compound	space group	system	functional	remark	surface energy σ [J m-2]
rock-salt yttrium antimonide(001) surface	Fm-3m, No. 225	18.4 Å thick layer	r2SCAN+rVV10	doubtful: it includes the strain energy of another functional's geometry	0.71
orthorhombic B1 Fe1 Ni1(110) surface	Fmmm, No. 69	7.1 Å thick layer	WC	doubtful: it includes the strain energy of another functional's geometry	2.71